We ran DFT-PBEsol on CdGa2O4 (P-42m, no. 111) ((001) in-plane biaxial strain of +1.2%) and found that its static dielectric constant is 8.